First-principles data

the orthorhombic BaLaAgTe3(130) surface (Cmcm) (top layer Ag, then BaTe, from the bulk band edges) was studied in DFT-HSE06, where its E_vac − E_VBM equals 4.6 eV.

the cubic ordered Mg0.25Hg0.75Te(210) surface (P-43m) (top layer Hg (out of MgHg), then a half-occupied layer of Te, a half-occupied layer of Hg and 2 Te, from the bulk band edges) was studied in DFT-HSE06, where its conduction band minimum below the vacuum level equals 4.6 eV.

Within r²SCAN+rVV10, the monoclinic Cu2HgSiTe2Se2(001) surface (C2) (top layer a half-occupied layer of Hg, then Te) is found to have an avg. surface energy γs of 0.49 J/m² and an average isotropic surface stress (positive = tensile) of 0.3 N/m.

Within r²SCAN with HSE06 band edges, the point defect Mg_Y in rhombohedral La3YO6 (R-3) (lattice site 3a (0 0 0), growth environment most favourable for its incorporation) is found to have a defect formation energy with EF halfway between the VBM and CBM of 0.34 eV.

Within DFT-HSE06, the point defect N_Zn in tetragonal Sr2ZnN2 (I4/mmm) is found to have a (3+/+) CTL above the VBM of 0.53 eV and a (3+/+) CTL below the CBM of 1.14 eV.

Within DFT-r2SCAN, the (110) surface of Rb2Ag(SCN)3 (P21/c) (ending in Rb over N and N, from the bulk band edges) is found to have a conduction band minimum below the vacuum level of 1.6 eV.

Within r²SCAN with HSE06 band edges, the point defect V_O in triclinic BaZnP2O7 (barium zinc diphosphate) (P-1) (2i site at (0.07, 0.89, 0.3), under the growth conditions most favorable for the defect) is found to have a defect formation energy with EF halfway between the VBM and CBM of 1.42 eV.

the monoclinic Ca2WO5(001) surface (C2) (top layer O, then Ca, from the bulk band edges) was studied in DFT-HSE06, where its conduction band minimum below the vacuum level equals 1.1 eV.

Within DD-RSH-CAM, F on O's site in Nb2O5 (P1) (site 1a at 0.86 0.31 0.41) (remark: further charges may be stable) is found to have a (+/0) CTL above the VBM of 3.25 eV and a (+/0) CTL below the CBM of 0.78 eV.

Within r²SCAN with HSE06 band edges, the point defect La_Bi in monoclinic Bi2(SeO3)3 (bismuth(III) selenite) (P21/c) (site 4e, (x, y, z) = (0.15, 0.14, 0.34), μ limit with the lowest defect E_form) (remark: further charges may be stable) is found to have a formation energy at the VBM for charge state 0 of 0.11 eV.

Within DFT-r2SCAN, the famatinite-type Cu3AsSe4(102) surface (top layer Cu3AsSe4, then Cu3AsSe4) is found to have an outward displacement of the outermost As atoms relative to the slab centre of 0.11 Å.

The point defect Ru_In in zinc-blende indium monophosphide (F-43m) was studied in r²SCAN+rVV10 with HSE06 band edges, where its unpaired electron number in the q = +1 state equals 0.00, its unpaired electron number in the q = 0 state equals 1 and its unpaired electron number in the q = -1 state equals 0.00.

the rhombohedral Sr4CoO6(01-12) surface (R-3c) (top layer a half-occupied layer of Sr, then O, from the bulk band edges) was studied in r²SCAN+U, where its E_vac − E_VBM equals 2.6 eV.

The point defect As_Si in monoclinic NaSi (sodium monosilicide) (C2/c) (8f site, fractional coordinates 0.06, 0.2, 0.69) was studied in r²SCAN with HSE06 band edges, where its ZPL energy for hole capture by the 0 charge state equals 0.97 eV, its lattice reorganization energy λ (h⁺ capture, initial q = 0) equals 0.84 eV, its average vibrational quantum for hole capture by a center of charge 0 equals 18 meV, its lower bound on the HR factor for hole capture at charge 0 equals 45.4 and its classical hole capture barrier from the configuration coordinate diagram (initial charge 0) equals 0.00 eV.

A neutral Cu vacancy in Ba2CuO3 (Immm) (Cu-rich) was studied in DFT-r2SCAN, where its E_f equals 1.3 eV.

Within DFT-HSE06, the (Al_Ge–Hf_Ge) defect complex in quartz-type germanium(IV) oxide (remark: the host may rearrange around Al_Ge–Hf_Ge(+1)) is found to have a complex binding energy (Fermi level at the host's own trapped hole's level, energy cost of separating the pair) of -0.09 eV.